CH3OH on Ir(211) | optB88-vdW//rev-vdW-DF2 (remark: the same calculation in rev-vdW-DF2 missed its lab check on binding energies) | harmonic free energy of adsorption at 10 Pa (200 °C): 0.26 eV | harmonic free energy of adsorption at 10 Pa (300 °C): 0.49 eV | harmonic free energy of adsorption at 10 Pa (400 °C): 0.72 eV
non-crystalline InGaZnO4 formed by cooling at 3 kelvin per picosecond, O atom (bonded to 1 In and 2 Ga; to 2 In and 2 Ga without the defect; 1.81 Å from the defect) at interstitial H (charge +1; as a hydroxyl; nearest metals Ga at 2.5 Å, Ga at 2.5 Å, In at 2.7 Å, In at 2.7 Å and In at 3.0 Å) | r2SCAN (remark: such values missed their lab check; a learned potential made the glass) | quadrupole coupling C_Q of ¹⁷O: 3.57 MHz | field-gradient asymmetry η: 0.66
gaseous GaCl(NEtMe), name: chloro(ethylmethylamido)gallium | ωB97M-V//ωB97X-D3(BJ) | change in the anion's energy on relaxing from the neutral's geometry: -0.72 eV
pristine Co(0001), ordered monolayer of the amine C6H7N (R-NH2 → RNH2*, R = phenyl), 4.76 molecules per nm², 2 per cell | rev-vdW-DF2 (remark: this kind of calculation missed its lab check; such changes were mostly too negative) | change in work function on coating: -2.33 eV
C54 TiSi2, tin substituting for silicon (Sn_Si) | RPBE (remark: not checked against measurements) | lowest principal value of the elastic dipole (positive if it expands the crystal): 8.2 eV | middle principal value of the elastic dipole (positive if it expands the crystal): 9.9 eV | highest principal value of the elastic dipole (positive if it expands the crystal): 10.1 eV
Cl atom transfer from adsorbed SiBrCl2 to the Si-terminated NbSi2(10-12) surface, leaving SiBrCl* | harmonic transition-state theory on RPBE//rev-vdW-DF2 | log10 of the forward rate constant in s⁻¹ (200 °C): 9.4 | log10 of the forward rate constant in s⁻¹ (300 °C): 9.9 | log10 of the forward rate constant in s⁻¹ (400 °C): 10.3 | log10 of the backward rate constant in s⁻¹ (300 °C, per site at unit coverages): 7.9
MoCl5* + AlH3* → AlH3Cl* + MoCl4* on Mo(110) | r2SCAN+rVV10//rev-vdW-DF2 (remark: the same calculation in rev-vdW-DF2 missed its lab check; only an estimate, as no saddle converged) | activation barrier from the separately adsorbed reactants: 0.63 eV
bare Ru(0001) surface, band of the Hf-Cl stretch of Cl bonded to Hf (one mode per cell) at the reacting site after the step HfCl4 → HfCl3* + Cl*, 1.0 nm² cell | r2SCAN+rVV10 (remark: the product may have lower forms) | mean length of the stretching bonds: 2.328 Å | Cartesian force constant between the bond's two atoms (along the bond): 13.8 eV/Å²